DFT results

[r2SCAN] Sc2Pt3Cu2 [C2/m]: Sc-site V_zz = 2.67 ×10²¹ V/m², η_Q(Sc) = 0.06, absolute value of eQV_zz/h at the scandium nucleus = 14.2 MHz, max. NQR freq. (Sc) = 3.04 MHz, Cu-site V_zz = 3.00 ×10²¹ V/m², η_Q(Cu) = 0.97